Cs4SiGeS6 in Cm by HISS => calculated E_g 4.1 eV
trigonal InSbCl6 in P312 by PET-MAD-S 1.6+D3(BJ) (machine-learned potential) => G_VRH 5.09 GPa, VRH-averaged elastic modulus E 13.40 GPa, elastic stiffness coefficient c11 30.96 GPa, elastic stiffness coefficient c12 15.72 GPa, elastic stiffness coefficient c13 1.78 GPa, elastic stiffness coefficient c33 17.93 GPa
Cd3GeI8 in R-3m, +0.5% biaxial strain in the (0001) plane by r²SCAN+rVV10 => strain energy 0.293 meV per atom, average in-plane stress (tensile positive) 0.258 GPa
BaPbC4N4S4 in C2 by r2SCAN => low-frequency dielectric constant 18
delta-AuSn in P63/mmc by SG4 => lowest optical phonon frequency at Γ (imaginary shown as negative) 55.48 1/cm
monoclinic Fe2Al3Ga in C2, biaxially strained by -0.5% in the (001) plane by CHGNet 0.3.0 (machine-learned potential) => lowest optical phonon frequency at Γ (imaginary shown as negative) 39.43 1/cm
cubic YAu2Al in Fm-3m by LDA => volume per atom 19 Å^3/atom
Al3BN4 in P-43m by SevenNet-0 (machine-learned potential) => lowest optical phonon frequency at Γ (imaginary shown as negative) 314.2 1/cm